Cd3Hg3Se2Te4 (Cm), +2.4% uniaxial strain along [010], other dimensions held
functional: r2SCAN
remark: without LO-TO splitting
highest Γ-point phonon frequency: 166 cm-1

LaOH (R-3m)
functional: r2SCAN
remark: without LO-TO splitting
highest Γ-point phonon frequency: 923 cm-1

HfZr2 (P6/mmm), biaxial ε_∥ = -0.5%, (0001) plane
functional: HSE06
remark: without LO-TO splitting
highest Γ-point phonon frequency: 154 cm-1

CsRbO2Cl (Cm)
functional: r2SCAN
remark: without LO-TO splitting
highest Γ-point phonon frequency: 1199 cm-1

CdMg2S2Se (R3m)
functional: HSE06
remark: without LO-TO splitting
highest Γ-point phonon frequency: 342 cm-1

K3Ta2BiO9 (P-3m1), +2.25% (0001) biaxial strain, out-of-plane dimension fixed
functional: HSE06
remark: without LO-TO splitting
highest Γ-point phonon frequency: 834 cm-1

RbLiCdO2 (C2/m), +1% biaxial strain in the (001) plane
functional: r2SCAN
remark: without LO-TO splitting
highest Γ-point phonon frequency: 500 cm-1

white tin (Sn), ε = +1% along [001], all other strain components zero
functional: PET-MAD-S 1.6 (machine-learned potential)
remark: without LO-TO splitting
highest Γ-point phonon frequency: 114 cm-1
experimental value: Sn (β-Sn, I41/amd): highest zone-centre phonon 126.6 cm⁻¹ (Γ5 mode, zero-pressure value of fit to pressure data, Raman spectroscopy)

In3GaP3Sb (R3m)
functional: r2SCAN
remark: without LO-TO splitting
highest Γ-point phonon frequency: 352 cm-1

Sc2S (P6_3mc)
functional: r2SCAN
remark: without LO-TO splitting
highest Γ-point phonon frequency: 337 cm-1

Sc2Cd (P6_3/mmc)
functional: PBEsol
remark: without LO-TO splitting
highest Γ-point phonon frequency: 251 cm-1

NaAgAsCl6 (C2)
functional: SevenNet-l3i5 (machine-learned potential)
remark: without LO-TO splitting
highest Γ-point phonon frequency: 248 cm-1